YRhAuAg in Pmmm, neutral Rh monovacancy, 32-atom simulation cell, with respect to the elemental phases by GGA-PBEsol → energy of formation 1.6 eV
Ca₂LuSbO₆(11-20) surface in R-3, slab thickness = 8.6 Å by optPBE-vdW → ionization potential (IP) 6.0 eV
Pt₇Cu₄(010) surface in P-1, slab thickness = 4.6 Å by vdW-DF-cx → theoretical band-gap energy 0.0 eV
Rb₂VCl₅Br in I4mm, Ta-for-vanadium substitution, 1 out of 4 by GGA-PBEsol → DOS within ~0.4 eV of EF 0.349 states/eV per atom, degree of spin polarisation around EF 97.27 %, net spin magnetisation per cell 4 μ_B, highest spin magnetic moment among all atomic sites 1.244 μ_B
MgAl₂O₄ spinel, In-for-Al substitution, 1 out of 16 by r²SCAN → theoretical largest Eg near the Fermi energy 5.497 eV, theoretical highest occupied to lowest unoccupied eigenvalue gap 5.497 eV
Sc2FeSi2 in C2/m, Pb substituting for Si (3-fold site), 1 in 12 by r²SCAN → DOS within ~0.4 eV of EF 0.617 states/eV per atom
TiCu₂Al in P6₃/mmc by GGA-PBEsol → DOS within ~0.2 eV of EF 0.432 states/eV per atom, Voigt–Reuss–Hill shear modulus 79.27 GPa, E_VRH 201.0 GPa, C11 259.0 GPa, C12 103.0 GPa, C13 73.18 GPa
Ti3WAl2 in P4/mmm, neutral W vacancy, 24-atom cell, from the pure elements by r²SCAN → energy of formation 2.5 eV
Cd₄ZnHgTe₆ in P1 by r²SCAN → E_form -0.5 eV per atom
Hf₂TiSSe₅ in Cm by HSE06+D3(BJ) → theoretical largest Eg near the Fermi energy 0.726 eV, theoretical highest occupied to lowest unoccupied eigenvalue gap 0.726 eV
chalcostibite CuSbS₂ in Pnma, Au-for-Sb substitution, 1 out of 8 by GGA-PBEsol → theoretical largest Eg near the Fermi energy 0.338 eV, theoretical highest occupied to lowest unoccupied eigenvalue gap 0.000 eV [expt.: undoped CuSbS2 (Pnma): band gap 1.5 eV]
ordered CdSe₀.₈₇₅Te₀.₁₂₅ in Pm by HSE → theoretical largest Eg near the Fermi energy 1.449 eV, theoretical highest occupied to lowest unoccupied eigenvalue gap 1.449 eV
A15 Ta by r²SCAN (remark: doubtful: the average over energy may be far from the value at the Fermi level itself, and can even change the other way) → DOS within ~0.4 eV of EF 0.938 states/eV per atom
Sc2GaAlN4 in Pm, neutral Sc vacancy (site 1 of 2), 32-atom cell by DD-r²SCANH → theoretical highest occupied to lowest unoccupied eigenvalue gap 1.812 eV, net spin magnetisation per cell 3 μ_B, highest spin magnetic moment among all atomic sites 0.697 μ_B
TiNb₂Mo₃(110) surface in P4/mmm, slab thickness = 4.5 Å by HSE → vacuum work function 4.5 eV
TiGeO₄ in Pmc2₁, Se-for-O substitution (next to 2 Ge and 1 Ti), 1 out of 16 by SevenNet-l3i5 (machine-learned potential) → substitutional energy 2.6 eV
SrY₄In₅(110) surface in P4/mmm, slab thickness = 5.3 Å by GGA-PBEsol (remark: doubtful) → DOS within ~0.2 eV of EF 0.759 states/eV per atom
MgCN₂ in R-3m, Pt-for-Mg substitution, 1 out of 16 by rMS-RPBEl (remark: doubtful: it includes the strain energy of another functional's geometry) → substitutional energy 5.6 eV
ZrGaSe(100) surface in P4/nmm, slab thickness = 9.1 Å by HISS → vacuum work function 4.2 eV
Co₂Cu₃Al₂(11-20) surface in R3m, slab thickness = 6.5 Å by EAM (force field) → surface energy 1.6 J/m2
NiAs-type TiSe, Fe-for-Ti substitution, 1 out of 18 by r²SCAN (remark: doubtful: the cells may be in different spin or electronic states, so their differences needn't come from the stated change) → substitutional energy 1.1 eV
VPd₂Zn in P4/mmm by HSE → theoretical band-gap energy 0.0 eV
NbW₃(110) surface in Fm-3m, slab thickness = 9.0 Å by HSE12s+SOC → vacuum work function 4.8 eV
WC-type TaN, H-for-N substitution, 25% H substitution by HSE12 → DOS within ~0.4 eV of EF 0.217 states/eV per atom
spinel Ni₂GeO₄, Au-for-Ni substitution, 1 out of 8 by SOGGA11-X (remark: doubtful: the moment doesn't fit the electron count, so bands are partly filled on this k-mesh) → theoretical largest Eg near the Fermi energy 1.121 eV, theoretical highest occupied to lowest unoccupied eigenvalue gap 0.000 eV, net spin magnetisation per cell 14 μ_B, highest spin magnetic moment among all atomic sites 1.761 μ_B
Ca₃InGa(001) surface in Cmcm, slab thickness = 5.3 Å by GGA-PBEsol → DOS within ~0.2 eV of EF 0.617 states/eV per atom
Fe₄Pd₄Ni(001) surface in I4/mmm, slab thickness = 7.2 Å by r²SCAN+rVV10 (remark: doubtful: it includes the strain energy of another functional's geometry) → surface energy 2.3 J/m2
Ni2CuIn2 in P-3m1, (10-10) surface, 3.6 Å film by DFT-LDA (remark: doubtful) → DOS within ~0.2 eV of EF 0.878 states/eV per atom
NbNi₁₄Zn in P4/mmm, Ru-for-Ni substitution (site 4 of 5), 1 out of 28 by MS-B86bl (remark: doubtful: it includes the strain energy of another functional's geometry) → substitutional energy 0.6 eV
PtVMoSe6, neutral Se vacancy (next to 2 Mo and 1 V) in a sheet, 27-atom cell, from the pure elements by HSE (remark: doubtful: it includes the strain energy of another functional's geometry) → energy of formation 2.5 eV
Mg3Pt3Al2 in P63/mcm, In substituting for Mg, 1 in 12 by r²SCAN → DOS within ~0.4 eV of EF 0.323 states/eV per atom
MnRu5Al4 in P4/mmm, (110) surface, 8.4 Å film by GGA-PBEsol → DOS within ~0.2 eV of EF 0.907 states/eV per atom, degree of spin polarisation around EF 10.75 %, highest spin magnetic moment among all atomic sites 2.958 μ_B